DFT results

reaction WOCl4(g) + 4 SiH3N(CH3)2(g) → WSi2(s) + 3 CH3NCH2(g) + 2 SiCl2(g) + HCN(g) + CO(g) + 10 H2(g); ωB97M-V with measured sublimation enthalpies and rev-vdW-DF2's formation energy of the solid (remark: this method missed its lab check); 298 K reaction enthalpy: 6.32 eV
InP (indium monophosphide), oxygen replacing phosphorus, neutral, 1 unpaired electron, 1e20 defects/cm³; PBEsol (partly with r2SCAN force constants) + T-matrix and Boltzmann transport (remark: the same calculation in r2SCAN missed its lab check; leaves out scattering by the defect's spin or reorientation); average rate of phonon scattering by defects at 0.5 THz: 0.017 ns⁻¹; average rate of phonon scattering by defects at 1 THz: 0.48 ns⁻¹; average rate of phonon scattering by defects at 1.5 THz: 5.6 ns⁻¹; average rate of phonon scattering by defects at 2 THz: 35 ns⁻¹; average rate of phonon scattering by defects at 3 THz: 0.98 ns⁻¹
low-cristobalite SiO2(101) (NH2 coverage: 4.9 nm⁻²), band of the symmetric C-H stretch of CH3 bonded to C (3 modes per cell) at the reacting site after the step N-H* + Hf(NEtMe)4 → N-Hf(NEtMe)3* + HNEtMe, 1.6 nm² cell; r2SCAN+rVV10 (remark: not checked against measurements; one of several forms of this termination; the product may have lower forms); I_IR per cell (E ⊥ surface): 1.2 km/mol
ZnO (zinc monoxide), pair made of silicon replacing zinc and a zinc vacancy, charge 0; DFT (r2SCAN) (remark: such values missed their lab check, which had only other elements); initial-state ΔE_B(Zn 2p) w.r.t. perfect crystal (avg. of 2 atoms at r = 4.3 Å from defect center, higher-valued of 2 site types at this r): 0.51 eV